Calculated properties

With optB88-vdW//rev-vdW-DF2, we obtain for the reaction Ru(cod)(CO)3* → Ru(cod)(CO)2* + CO* on Ru(0001) precovered with 7.5 NH per nm² (1.59 nm² cell, cod: 1,5-cyclooctadiene) (remark: the same calculation in rev-vdW-DF2 missed its lab check on clean surfaces' barriers; the layer has a lower arrangement that the search missed; the clean surface's value is doubtful) a change in apparent activation energy relative to the clean surface, both measured from the gas phase of 1.05 eV.

Calculations on the reaction Si2H6* → 2 SiH3* on Co/Si-terminated CoSi(100) precovered with 3.2 Me-amd per nm² (1.56 nm² cell, Me-amd: N,N'-dimethylacetamidinate) with RPBE//rev-vdW-DF2 (remark: the layer has a lower arrangement that the search missed; the saddle has no imaginary mode on a rigid slab; the clean surface's cell may differ in width) yield a change in apparent activation energy relative to the clean surface, both measured from the gas phase of 2.14 eV.

With r2SCAN+rVV10//rev-vdW-DF2, we obtain for the reaction SiHCl3* → SiHCl2* + Cl* on Si-terminated NbSi2(10-12) precovered with 11.7 F per nm² (1.53 nm² cell) (remark: the same calculation in rev-vdW-DF2 missed its lab check on clean surfaces' barriers; the layer has a lower arrangement that the search missed; the barrier may be too high, as the path starts above the reactants' lowest state; the surface itself rearranges; counts from the reactant's rearranged layer; the top may be too high, as its layer is in a higher form than the reactant's; may include a further rebuilding of the surface; the clean surface's value is doubtful) a change in apparent activation energy relative to the clean surface, both measured from the gas phase of 1.67 eV.

With RPBE//rev-vdW-DF2, we obtain for the reaction SiH3Cl* → SiH3* + Cl* on Si-terminated MnP-type RhSi(011) (axes b < a < c) precovered with 12.6 Si per nm² (1.58 nm² cell) (remark: the search may have missed a lower arrangement of the layer; it binds differently on the clean surface; the clean surface's value is doubtful) a change in apparent activation energy relative to the clean surface, both measured from the gas phase of 0.77 eV.

With r2SCAN+rVV10//rev-vdW-DF2, we obtain for the reaction Rh(acac)(cod)* → Rh(cod)* + acac* on Rh(111) precovered with 2.5 CH3 per nm² (1.57 nm² cell, acac: acetylacetonate, cod: 1,5-cyclooctadiene) (remark: the same calculation in rev-vdW-DF2 missed its lab check on clean surfaces' barriers; the layer rearranges into a higher form than its reference, and a lower one may exist; the search may have missed a lower arrangement of the layer; DFT didn't follow the whole path; the slab's lower magnetic state isn't used; the clean surface's value is doubtful) a change in apparent activation energy relative to the clean surface, both measured from the gas phase of 0.52 eV.

With rev-vdW-DF2, we obtain for *Ir(CH2CHCH2)(CO)3 → *Ir(CH2CHCH)(CO)3 + *H on Ir(111) predosed with oxygen to 7.4 atoms nm⁻² (1.61 nm² cell) (remark: this method missed its lab check on clean surfaces' barriers; the barrier may be far too high, as the path may not begin at the reactant's lowest pose; the clean surface was searched harder than the layer) a change in apparent activation energy relative to the clean surface, both measured from the gas phase of 2.00 eV.

Calculations on the elementary step SiH2I2* → SiH2I* + I* on the Si termination of NiSi2(111) at 8.7 nm⁻² Cl precoverage (1.15 nm² cell) with optB88-vdW//rev-vdW-DF2 (remark: the same calculation in rev-vdW-DF2 missed its lab check on clean surfaces' barriers; the barrier may be too high, as the path starts above the reactants' lowest state; the surface itself rearranges; the layer rearranges into a higher form than its reference, and a lower one may exist; it binds differently on the clean surface) yield a change in apparent activation energy relative to the clean surface, both measured from the gas phase of 2.39 eV.

Calculations on the surface reaction SiH3Cl* → SiH3* + Cl* on silicon-terminated tetragonal MoSi2(112) precovered with 9.7 CO/nm² (1.24 nm² cell) with r2SCAN+rVV10//rev-vdW-DF2 (remark: the same calculation in rev-vdW-DF2 missed its lab check on clean surfaces' barriers; the layer has a lower arrangement that the search missed; the surface itself rearranges; counts from the reactant's rearranged layer; the top may be too high, as its layer is in a higher form than the reactant's; may include a further rebuilding of the surface; only an estimate, as no saddle converged; it binds differently on the clean surface) yield a change in apparent activation energy relative to the clean surface, both measured from the gas phase of 1.60 eV.

Calculations on the reaction HCl* → Cl* + H* on Al-terminated RuAl(100) precovered with 5.6 Cl per nm² (1.07 nm² cell) with r2SCAN+rVV10//rev-vdW-DF2 (remark: the same calculation in rev-vdW-DF2 missed its lab check on clean surfaces' barriers; the search may have missed a lower arrangement of the layer; it binds differently on the clean surface; the clean surface's value is doubtful) yield a change in apparent activation energy relative to the clean surface, both measured from the gas phase of -0.28 eV.

Calculations on the reaction SiH3CH3* → SiH2CH3* + H* on Si-terminated C54-TiSi2(111) precovered with 15.4 F per nm² (1.36 nm² cell) with RPBE//rev-vdW-DF2 (remark: the layer has a lower arrangement that the search missed; the surface itself rearranges; counts from the reactant's rearranged layer; the top may be too high, as its layer is in a higher form than the reactant's; may include a further rebuilding of the surface; it binds differently on the clean surface; the clean surface's value is doubtful) yield a change in apparent activation energy relative to the clean surface, both measured from the gas phase of 2.77 eV.

With r2SCAN+rVV10//rev-vdW-DF2, we obtain for the reaction Ni(iPr-amd)2* → Ni(CH3CH(CH2)NC(CH3)NCH(CH3)CH3)(iPr-amd)* + H* on Al/Ni-terminated NiAl(110) precovered with 21.9 Ni per nm² (1.64 nm² cell, iPr-amd: N,N'-diisopropylacetamidinate) (remark: the same calculation in rev-vdW-DF2 missed its lab check on clean surfaces' barriers; the barrier may be far too high, as the path may not begin at the reactant's lowest pose; the surface itself rearranges; may include the slab's own magnetism; the program warned about an electronic state; the clean surface was searched harder than the layer; it binds differently on the clean surface) a change in apparent activation energy relative to the clean surface, both measured from the gas phase of -2.11 eV.

With rev-vdW-DF2, we obtain for the step MoOF4* + Al* → MoOF3* + AlF* on Mo(110) with a preadsorbed Al coverage of 14.3 nm⁻² (1.12 nm² cell) (remark: this method missed its lab check on clean surfaces' barriers; the saddle has no imaginary mode on a rigid slab) a change in apparent activation energy relative to the clean surface, both measured from the gas phase of 1.21 eV.

With rev-vdW-DF2, we obtain for Si3H8* → SiH3SiHSiH3* + H* on Si-terminated tetragonal WSi2(112) with 9.6 preadsorbed Si atoms/nm² (1.24 nm² cell) (remark: this method missed its lab check on clean surfaces' barriers; it binds differently on the clean surface) a change in apparent activation energy relative to the clean surface, both measured from the gas phase of -0.27 eV.

With rev-vdW-DF2, we obtain for the elementary step Ni(CH2CHCH2)2(ads) → Ni(CH2CHCH2)(CH2CCH2)(ads) + H(ads) on SiCl-precovered (8.6 nm⁻²) δ-Ni2Si(100) with Ni termination, indexed in the b < a < c setting (1.05 nm² cell) (remark: this method missed its lab check on clean surfaces' barriers; the layer has a lower arrangement that the search missed; the surface itself rearranges; the layer rearranges into a higher form than its reference, and a lower one may exist; the barrier may be too low, as DFT didn't follow the whole path; the clean surface was searched harder than the layer; it binds differently on the clean surface) a change in apparent activation energy relative to the clean surface, both measured from the gas phase of 6.24 eV.

Calculations on the reaction SiH3CH3* → CH3* + SiH3* on Ni/Si-terminated NiSi(111) precovered with 6.9 Cl per nm² (1.16 nm² cell) with RPBE//rev-vdW-DF2 (remark: the barrier may be too high, as the path starts above the reactants' lowest state; the saddle has no imaginary mode on a rigid slab; the layer rearranges into a higher form than its reference, and a lower one may exist; the clean surface was searched harder than the layer; it binds differently on the clean surface) yield a change in apparent activation energy relative to the clean surface, both measured from the gas phase of 1.30 eV.

With r2SCAN+rVV10//rev-vdW-DF2, we obtain for the reaction Co(acac)3* → Co(CH3C(O)CHC(CH2)O)(acac)2* + H* on Si-terminated CoSi2(111) precovered with 6.1 H per nm² (1.49 nm² cell, acac: acetylacetonate) (remark: the same calculation in rev-vdW-DF2 missed its lab check on clean surfaces' barriers; it binds differently on the clean surface) a change in apparent activation energy relative to the clean surface, both measured from the gas phase of 0.35 eV.

Calculations on the reaction SiH3Cl* → SiH2Cl* + H* on Ru/Si-terminated CsCl-type RuSi(110) precovered with 14.4 Si per nm² (0.97 nm² cell) with optB88-vdW//rev-vdW-DF2 (remark: the same calculation in rev-vdW-DF2 missed its lab check on clean surfaces' barriers; it binds differently on the clean surface) yield a change in apparent activation energy relative to the clean surface, both measured from the gas phase of 1.57 eV.

Calculations on the reaction Cu(P(CH3)3)(acac)* → Cu(acac)* + P(CH3)3* on Al-terminated θ-CuAl2(001) precovered with 2.7 CH3CH(CH2)CH3 per nm² (1.83 nm² cell, acac: acetylacetonate) with optB88-vdW//rev-vdW-DF2 (remark: the same calculation in rev-vdW-DF2 missed its lab check on clean surfaces' barriers; the saddle has no imaginary mode on a rigid slab; the surface itself rearranges; the search may have missed a lower arrangement of the layer; the clean surface's value is doubtful; further bonds break past the saddle) yield a change in apparent activation energy relative to the clean surface, both measured from the gas phase of 0.12 eV.

With RPBE//rev-vdW-DF2, we obtain for the reaction TiCpCl3* → Ti(cyclo[CCHCHCHCH])Cl3* + H* on Al-terminated Al3Ti(110) precovered with 17.1 H per nm² (1.4 nm² cell) (remark: the surface itself rearranges; the layer rearranges into a higher form than its reference, and a lower one may exist; the search may have missed a lower arrangement of the layer) a change in apparent activation energy relative to the clean surface, both measured from the gas phase of 0.01 eV.

With r2SCAN+rVV10//rev-vdW-DF2, we obtain for the elementary step SiH4* → SiH3* + H* on the Si termination of TaSi2(10-12) at 7.9 nm⁻² Br precoverage (1.53 nm² cell) (remark: the same calculation in rev-vdW-DF2 missed its lab check on clean surfaces' barriers; the layer has a lower arrangement that the search missed; the surface itself rearranges; the layer rearranges into a higher form than its reference, and a lower one may exist; may include a further rebuilding of the surface; getting through the layer probably has a higher barrier; it binds differently on the clean surface) a change in apparent activation energy relative to the clean surface, both measured from the gas phase of 1.87 eV.